{"compound": "BaAg2Au", "space_group": "No. 160", "method": "DFT-r2SCAN", "interband ε2 (0.5 eV)": 24, "interband ε2 (0.75 eV)": 40, "interband ε2 (1 eV)": 36, "interband ε2 (1.25 eV)": 26, "interband ε2 (1.5 eV)": 19, "interband ε2 (2 eV)": 8.8}
{"compound": "C2H4Li2N2O6S", "space_group": "No. 14", "method": "r2SCAN+rVV10", "electron mass (at 9° from a) [m_e]": 4.2, "electron mass (along b) [m_e]": 4.7, "electron mass (at 9° from the normal to the ab plane) [m_e]": 6.4}
{"compound": "SrGeOSe2", "space_group": "No. 19", "method": "DFT-r2SCAN", "distance to the next valence band [eV]": 0.00}
{"compound": "HfBi", "space_group": "Pmmn", "method": "r2SCAN+rVV10", "permittivity at 633 nm (ε1)": 9.2, "permittivity at 633 nm (ε2)": 15}
{"compound": "Y4Cu2Ga5", "space_group": "P2/m", "method": "DFT-r2SCAN", "resistivity times mean free path along worst axis [×10⁻¹⁶ Ω m²]": 23.6}
{"compound": "BaAu4Al4", "space_group": "No. 87", "method": "DFT-r2SCAN", "reflectance (450 nm) [%]": 60, "reflectance (550 nm) [%]": 59, "reflectance (633 nm) [%]": 61, "reflectance (650 nm) [%]": 61}
{"compound": "Rb2CrCl4", "space_group": "I4/mmm", "method": "r2SCAN+U+rVV10", "electrons per atom (filled shells, Rb 4p)": 6.0, "band centre from the Fermi level (filled shells, Rb 4p) [eV]": -11.86, "electrons per atom (filled shells, Cr 3d)": 4.6, "band centre from the Fermi level (filled shells, Cr 3d) [eV]": -2.96, "electrons per atom (filled shells, Cl 3p)": 5.7, "band centre from the Fermi level (filled shells, Cl 3p) [eV]": -4.59}
{"compound": "BaDyFe4O7", "space_group": "No. 4", "method": "r2SCAN+U shifted to the HSE06 gap", "remark": "4f levels left out", "calculated onset above band gap [eV]": 0.02, "onset of direct absorption at 10 per μm [eV]": 3.67, "direct absorption at 589 nm [per μm]": 0.00, "efficiency of an ideal solar cell 0.5 μm thick by direct absorption [%]": 13.9}
{"compound": "Rb3Tl3ZnF8", "space_group": "No. 166", "method": "DFT-r2SCAN", "electron density of states mass [m_e]": 4.4, "effective density of conduction states at 300 K [per cm³]": 2.3e+20, "distance to the next conduction band [eV]": 0.69, "hole mass [m_e]": 18, "hole density of states mass [m_e]": 15, "effective density of valence states at 300 K [per cm³]": 1.4e+21}
{"compound": "Y4BiSe3", "space_group": "Cmmm", "method": "r2SCAN+rVV10", "mean Bader charge (Y) [e]": 1.69, "mean Bader charge (Bi) [e]": -1.74, "mean Bader charge (Se) [e]": -1.67}
{"compound": "K3ScTa2O8", "space_group": "P-3m1", "method": "DFT-r2SCAN", "electron density of states mass [m_e]": 2.1, "effective density of conduction states at 300 K [per cm³]": 7.7e+19, "distance to the next conduction band [eV]": 0.00, "hole mass [m_e]": 3.3, "hole density of states mass [m_e]": 7.8, "effective density of valence states at 300 K [per cm³]": 5.4e+20}
{"compound": "HfZr6Bi2", "space_group": "No. 189", "method": "DFT-r2SCAN", "colour CIELAB (L*)": 78, "colour CIELAB (a*)": 2, "colour CIELAB (b*)": 8, "colour CIELAB (C*)": 8}
{"compound": "ordered YIn0.75Al0.25", "space_group": "No. 123", "method": "DFT-r2SCAN", "electrons per atom (filled shells, Al 3p)": 2.2, "band centre from the Fermi level (filled shells, Al 3p) [eV]": -2.30}
{"compound": "NbON", "space_group": "P1", "method": "DFT-r2SCAN", "electrons per atom (filled shells, Nb 4d)": 2.6, "band centre from the valence band top (filled shells, Nb 4d) [eV]": -4.04, "electrons per atom (filled shells, O 2p)": 4.8, "band centre from the valence band top (filled shells, O 2p) [eV]": -3.64, "electrons per atom (filled shells, N 2p)": 4.0, "band centre from the valence band top (filled shells, N 2p) [eV]": -2.59}
{"compound": "ScCoZn11", "space_group": "No. 12", "method": "DFT-r2SCAN", "volume [Å³ per atom]": 14.3}
{"compound": "BaVO3", "space_group": "No. 8", "method": "r2SCAN+U", "bulk over shear modulus": 2.04, "longitudinal sound speed [km/s]": 5.71, "transverse sound speed [km/s]": 3.11, "mean sound speed [km/s]": 3.47, "Debye temperature [K]": 435, "minimum lattice thermal conductivity [W/(m K)]": 1.2}